Relaxed structures from a DFT study of SiH3 adsorbed on Ni-terminated δ-Ni2Si(100) (axes b < a < c) precovered with 2.9 PF3 per nm²

They can include metastable forms and reference structures, such as a clean host or a free molecule. Learned potentials proposed many of the starting structures, and made any amorphous part.

A slab (F9H3Ni48P3Si25), relaxed in rev-vdW-DF2 with the first 32 atoms held:
88
Lattice="10.2355 0 0 -0.551 10.2207 0 0 0 22.5" pbc="T T F"
Ni 0.311 1.679 6
Ni 7.85 4.234 6
Ni 5.154 6.789 6
Ni 2.457 9.344 6
Ni 4.737 0.949 6.646
Ni 2.041 3.504 6.646
Ni 9.58 6.059 6.646
Ni 6.883 8.614 6.646
Si 9.008 0.055 6.872
Si 6.311 2.61 6.872
Si 3.615 5.165 6.872
Si 0.918 7.72 6.872
Si 2.542 1.332 7.232
Si -0.155 3.887 7.232
Si 7.384 6.443 7.232
Si 4.687 8.998 7.232
Ni 8.507 2.226 7.459
Ni 5.81 4.782 7.459
Ni 3.114 7.337 7.459
Ni 0.417 9.892 7.459
Ni 6.777 0.401 8.104
Ni 4.081 2.956 8.104
Ni 1.384 5.511 8.104
Ni 8.923 8.067 8.104
Ni 0.762 2.154 8.508
Ni 8.3 4.709 8.508
Ni 5.604 7.264 8.508
Ni 2.907 9.819 8.508
Ni 9.268 0.329 9.154
Ni 6.571 2.884 9.154
Ni 3.874 5.439 9.154
Ni 1.178 7.994 9.154
Si 4.999 1.224 9.333
Si 2.302 3.779 9.313
Si 9.839 6.335 9.312
Si 7.141 8.889 9.322
Si 3.363 7.601 9.712
Si 8.738 2.467 9.787
Si 6.02 5.019 9.797
Si 0.652 10.129 9.784
Ni 2.774 1.577 9.921
Ni 0.095 4.16 9.906
Ni 7.612 6.687 9.906
Ni 4.927 9.25 9.925
Ni 7.189 0.83 10.569
Ni 4.481 3.377 10.573
Ni 1.909 6.028 10.644
Ni 9.329 8.514 10.559
Ni 0.35 1.709 11.049
Ni 7.857 4.246 11.03
Ni 5.079 6.823 11.066
Ni 2.512 9.299 11.068
Ni 2.02 3.515 11.537
Ni 9.512 6.012 11.544
Ni 4.711 0.924 11.558
Ni 6.861 8.582 11.551
Si 0.905 7.688 12.009
Si 2.527 1.327 12.234
Ni 8.475 2.196 12.241
Si 6.231 2.535 12.22
Si -0.171 3.818 12.192
Ni 5.774 4.75 12.239
Si 3.544 5.119 12.199
Si 7.293 6.437 12.204
Si 4.683 8.993 12.24
Ni 0.403 9.875 12.24
Si 8.4 10.2 12.161
Ni 3.112 7.338 12.657
Ni 8.914 7.998 12.941
Ni 6.777 0.376 12.977
Ni 4.027 2.945 12.967
Ni 1.267 5.471 12.973
Si 9.553 6.096 13.964
H 0.83 5.831 14.517
H 9.342 7.652 14.491
P 3.485 7.531 14.701
H 8.701 5.239 14.834
P 7.141 0.549 15.022
P 3.776 2.982 15.026
F 4.973 7.363 15.2
F 3.127 8.896 15.405
F 8.585 0.186 15.553
F 2.342 3.311 15.6
F 7.035 1.986 15.678
F 2.824 6.572 15.769
F 4.05 1.679 15.874
F 4.601 4.002 15.904
F 5.77 9.977 16.11

A slab (F9H3Ni48P3Si25), relaxed in rev-vdW-DF2 with the first 32 atoms held:
88
Lattice="10.2355 0 0 -0.551 10.2207 0 0 0 22.5" pbc="T T F"
Ni 0.311 1.679 6
Ni 7.85 4.234 6
Ni 5.154 6.789 6
Ni 2.457 9.344 6
Ni 4.737 0.949 6.646
Ni 2.041 3.504 6.646
Ni 9.58 6.059 6.646
Ni 6.883 8.614 6.646
Si 9.008 0.055 6.872
Si 6.311 2.61 6.872
Si 3.615 5.165 6.872
Si 0.918 7.72 6.872
Si 2.542 1.332 7.232
Si -0.155 3.887 7.232
Si 7.384 6.443 7.232
Si 4.687 8.998 7.232
Ni 8.507 2.226 7.459
Ni 5.81 4.782 7.459
Ni 3.114 7.337 7.459
Ni 0.417 9.892 7.459
Ni 6.777 0.401 8.104
Ni 4.081 2.956 8.104
Ni 1.384 5.511 8.104
Ni 8.923 8.067 8.104
Ni 0.762 2.154 8.508
Ni 8.3 4.709 8.508
Ni 5.604 7.264 8.508
Ni 2.907 9.819 8.508
Ni 9.268 0.329 9.154
Ni 6.571 2.884 9.154
Ni 3.874 5.439 9.154
Ni 1.178 7.994 9.154
Si 4.997 1.221 9.307
Si 2.303 3.781 9.313
Si 9.841 6.339 9.338
Si 7.143 8.885 9.315
Si 6.061 5.046 9.711
Si 8.733 2.474 9.78
Si 3.338 7.554 9.803
Si 0.646 10.132 9.788
Ni 2.8 1.597 9.904
Ni 0.08 4.136 9.913
Ni 7.621 6.696 9.926
Ni 4.915 9.237 9.903
Ni 7.203 0.827 10.552
Ni 4.564 3.514 10.646
Ni 1.779 5.936 10.583
Ni 9.326 8.499 10.569
Ni 0.342 1.719 11.048
Ni 2.471 9.346 11.031
Ni 7.811 4.286 11.061
Ni 5.186 6.7 11.088
Ni 4.688 0.881 11.539
Ni 2.058 3.486 11.536
Ni 6.841 8.593 11.539
Ni 9.551 6.038 11.562
Si 6.281 2.593 11.978
Si 8.383 10.215 12.147
Si 2.474 1.315 12.19
Ni 8.489 2.211 12.235
Si -0.161 3.869 12.213
Si 3.575 5.092 12.218
Si 7.368 6.44 12.241
Si 4.678 8.908 12.2
Ni 0.39 9.856 12.232
Ni 3.074 7.295 12.253
Si 0.839 7.63 12.275
Ni 5.829 4.772 12.668
Ni 6.706 0.396 12.931
Ni 4.056 2.838 12.979
Ni 1.364 5.443 12.976
Ni 8.877 8.073 12.97
Si 4.774 0.92 13.959
H 6.339 0.804 14.479
H 4.422 2.421 14.523
P 6.041 4.838 14.745
H 3.966 0.027 14.835
P 1.252 5.072 15.018
P 8.802 8.499 15.005
F 6.733 3.623 15.478
F 6.871 5.985 15.453
F 9.567 9.79 15.506
F 1.97 3.782 15.581
F -0.166 4.811 15.663
F 4.754 4.96 15.654
F 7.411 8.807 15.684
F 1.8 6.109 16.071
F 9.363 7.499 16.087

A slab (F9H3Ni48P3Si25), relaxed in rev-vdW-DF2 with the first 32 atoms held:
88
Lattice="10.2355 0 0 -0.551 10.2207 0 0 0 22.5" pbc="T T F"
Ni 0.311 1.679 6
Ni 7.85 4.234 6
Ni 5.154 6.789 6
Ni 2.457 9.344 6
Ni 4.737 0.949 6.646
Ni 2.041 3.504 6.646
Ni 9.58 6.059 6.646
Ni 6.883 8.614 6.646
Si 9.008 0.055 6.872
Si 6.311 2.61 6.872
Si 3.615 5.165 6.872
Si 0.918 7.72 6.872
Si 2.542 1.332 7.232
Si -0.155 3.887 7.232
Si 7.384 6.443 7.232
Si 4.687 8.998 7.232
Ni 8.507 2.226 7.459
Ni 5.81 4.782 7.459
Ni 3.114 7.337 7.459
Ni 0.417 9.892 7.459
Ni 6.777 0.401 8.104
Ni 4.081 2.956 8.104
Ni 1.384 5.511 8.104
Ni 8.923 8.067 8.104
Ni 0.762 2.154 8.508
Ni 8.3 4.709 8.508
Ni 5.604 7.264 8.508
Ni 2.907 9.819 8.508
Ni 9.268 0.329 9.154
Ni 6.571 2.884 9.154
Ni 3.874 5.439 9.154
Ni 1.178 7.994 9.154
Si 4.997 1.222 9.308
Si 2.301 3.782 9.317
Si 9.842 6.336 9.342
Si 7.143 8.887 9.312
Si 6.063 5.045 9.708
Si 8.732 2.474 9.782
Si 3.339 7.556 9.801
Si 0.644 10.134 9.788
Ni 2.799 1.599 9.905
Ni 0.077 4.133 9.925
Ni 7.623 6.697 9.923
Ni 4.916 9.238 9.901
Ni 7.203 0.831 10.556
Ni 4.57 3.51 10.645
Ni 1.778 5.937 10.578
Ni 9.326 8.499 10.57
Ni 0.339 1.72 11.049
Ni 2.469 9.35 11.029
Ni 7.809 4.286 11.06
Ni 5.189 6.697 11.085
Ni 4.691 0.879 11.539
Ni 2.054 3.491 11.541
Ni 6.842 8.597 11.535
Ni 9.554 6.033 11.569
Si 6.28 2.589 11.999
Si 2.468 1.314 12.188
Ni 8.492 2.216 12.24
Si -0.152 3.876 12.244
Si 3.585 5.093 12.206
Si 7.365 6.439 12.23
Ni 3.079 7.3 12.241
Si 4.681 8.908 12.198
Ni 0.386 9.856 12.237
Si 8.382 10.217 12.156
Si 0.838 7.635 12.257
Ni 5.833 4.76 12.678
Ni 6.708 0.393 12.937
Ni 4.041 2.836 12.97
Ni 1.385 5.462 12.979
Ni 8.873 8.068 12.967
Si 4.768 0.918 13.954
H 6.335 0.804 14.483
H 4.401 2.406 14.509
P 6.103 5.036 14.731
H 3.963 0.015 14.822
P 1.527 5.326 15.048
P 8.719 8.429 15.008
F 7.557 5.309 15.296
F 5.359 6.265 15.384
F 9.293 9.793 15.567
F 2.614 4.351 15.66
F 7.286 8.518 15.666
F 5.707 3.952 15.809
F 0.3 4.831 15.905
F 1.904 6.607 15.888
F 9.386 7.473 16.07

A slab (F9H3Ni48P3Si25), relaxed in rev-vdW-DF2 with the first 32 atoms held:
88
Lattice="10.2355 0 0 -0.551 10.2207 0 0 0 22.5" pbc="T T F"
Ni 0.311 1.679 6
Ni 7.85 4.234 6
Ni 5.154 6.789 6
Ni 2.457 9.344 6
Ni 4.737 0.949 6.646
Ni 2.041 3.504 6.646
Ni 9.58 6.059 6.646
Ni 6.883 8.614 6.646
Si 9.008 0.055 6.872
Si 6.311 2.61 6.872
Si 3.615 5.165 6.872
Si 0.918 7.72 6.872
Si 2.542 1.332 7.232
Si -0.155 3.887 7.232
Si 7.384 6.443 7.232
Si 4.687 8.998 7.232
Ni 8.507 2.226 7.459
Ni 5.81 4.782 7.459
Ni 3.114 7.337 7.459
Ni 0.417 9.892 7.459
Ni 6.777 0.401 8.104
Ni 4.081 2.956 8.104
Ni 1.384 5.511 8.104
Ni 8.923 8.067 8.104
Ni 0.762 2.154 8.508
Ni 8.3 4.709 8.508
Ni 5.604 7.264 8.508
Ni 2.907 9.819 8.508
Ni 9.268 0.329 9.154
Ni 6.571 2.884 9.154
Ni 3.874 5.439 9.154
Ni 1.178 7.994 9.154
Si 5.002 1.213 9.327
Si 2.297 3.774 9.291
Si 9.836 6.329 9.291
Si 7.133 8.892 9.327
Si 8.73 2.462 9.792
Si 6.042 5.013 9.792
Si 3.352 7.588 9.759
Si 0.636 10.135 9.792
Ni 2.779 1.58 9.903
Ni 0.083 4.138 9.902
Ni 7.619 6.693 9.903
Ni 4.917 9.241 9.949
Ni 7.187 0.834 10.574
Ni 4.499 3.368 10.566
Ni 1.824 5.976 10.561
Ni 9.311 8.507 10.566
Ni 5.168 6.813 11.046
Ni 2.48 9.36 11.046
Ni 0.349 1.737 11.056
Ni 7.906 4.274 11.056
Ni 2.016 3.515 11.508
Ni 9.592 6.035 11.507
Ni 4.713 0.92 11.55
Ni 6.855 8.588 11.55
Si 3.576 5.109 12.099
Si 0.864 7.679 12.1
Si 2.519 1.322 12.202
Ni 8.492 2.21 12.246
Si 6.237 2.532 12.211
Si -0.152 3.89 12.24
Ni 5.805 4.743 12.24
Si 7.375 6.419 12.201
Ni 0.379 9.885 12.24
Si 8.382 10.197 12.211
Ni 3.1 7.322 12.336
Si 4.671 8.981 12.297
Ni 4.014 2.944 12.946
Ni 8.914 7.998 12.946
Ni 6.759 0.382 12.974
Ni 1.385 5.513 12.968
Si 2.604 6.803 14.49
H 1.465 5.599 14.589
P 6.947 0.579 15.034
P 3.59 2.78 14.976
P 8.766 7.559 14.975
H 3.717 6.216 15.295
H 1.956 7.884 15.291
F 2.103 3.033 15.446
F 9.09 6.084 15.438
F 8.369 0.356 15.688
F 3.781 1.369 15.663
F 6.654 1.988 15.689
F 7.345 7.677 15.657
F 5.554 9.914 16.03
F 4.312 3.663 16.065
F 9.607 8.317 16.07

A slab (F9H3Ni48P3Si25), relaxed in rev-vdW-DF2 with the first 32 atoms held:
88
Lattice="10.2355 0 0 -0.551 10.2207 0 0 0 22.5" pbc="T T F"
Ni 0.311 1.679 6
Ni 7.85 4.234 6
Ni 5.154 6.789 6
Ni 2.457 9.344 6
Ni 4.737 0.949 6.646
Ni 2.041 3.504 6.646
Ni 9.58 6.059 6.646
Ni 6.883 8.614 6.646
Si 9.008 0.055 6.872
Si 6.311 2.61 6.872
Si 3.615 5.165 6.872
Si 0.918 7.72 6.872
Si 2.542 1.332 7.232
Si -0.155 3.887 7.232
Si 7.384 6.443 7.232
Si 4.687 8.998 7.232
Ni 8.507 2.226 7.459
Ni 5.81 4.782 7.459
Ni 3.114 7.337 7.459
Ni 0.417 9.892 7.459
Ni 6.777 0.401 8.104
Ni 4.081 2.956 8.104
Ni 1.384 5.511 8.104
Ni 8.923 8.067 8.104
Ni 0.762 2.154 8.508
Ni 8.3 4.709 8.508
Ni 5.604 7.264 8.508
Ni 2.907 9.819 8.508
Ni 9.268 0.329 9.154
Ni 6.571 2.884 9.154
Ni 3.874 5.439 9.154
Ni 1.178 7.994 9.154
Si 9.825 6.32 9.234
Si 4.998 1.235 9.324
Si 2.307 3.773 9.331
Si 7.146 8.897 9.323
Si 8.747 2.475 9.722
Si 6.035 5 9.814
Si 3.369 7.591 9.769
Si 0.637 10.151 9.78
Ni 2.768 1.581 9.928
Ni 0.083 4.128 9.888
Ni 7.599 6.685 9.885
Ni 4.959 9.283 9.909
Ni 1.831 5.923 10.54
Ni 9.308 8.524 10.545
Ni 4.463 3.394 10.582
Ni 7.301 0.932 10.726
Ni 2.506 9.395 11.042
Ni 0.243 1.691 11.078
Ni 7.87 4.117 11.124
Ni 5.177 6.823 11.064
Ni 9.513 6.012 11.423
Ni 4.736 0.959 11.539
Ni 1.984 3.485 11.565
Ni 6.894 8.582 11.555
Si 0.892 7.696 11.786
Si 2.526 1.327 12.248
Si -0.202 3.864 12.181
Ni 5.769 4.752 12.248
Si 3.517 5.095 12.22
Si 7.358 6.399 12.203
Si 4.662 8.971 12.172
Si 6.271 2.528 12.287
Ni 3.076 7.316 12.273
Ni 0.406 9.863 12.265
Si 8.394 10.183 12.255
Ni 8.537 2.186 12.73
Ni 1.253 5.551 12.919
Ni 8.961 7.954 12.941
Ni 6.684 0.291 13.047
Ni 4.046 2.936 12.983
Si 0.541 7.321 14.159
H 0.748 5.688 14.447
H 9.143 7.473 14.474
P 9.152 2.309 14.721
P 3.943 3.119 15.05
P 5.736 9.984 15.028
F 0.431 2.623 15.065
H 1.193 7.985 15.321
F 4.315 9.365 15.361
F 9.036 1.052 15.676
F 8.484 3.381 15.666
F 2.96 4.184 15.68
F 6.611 8.857 15.703
F 5.241 3.54 15.843
F 3.521 1.887 15.944
F 6.317 0.815 16.206
